First-principles data

| crystal | space group | system | functional | volume per atom [A^3/atom] |
|---|---|---|---|---|
| SnSiO4 | Cmmm, #65 | -1% [001] uniaxial strain | DFT-r2SCAN | 9.8 |
| Ba2Rh2Si3Ge3 | C2 | -1.5% uniaxial strain along [001] | BEEF-vdW | 20.7 |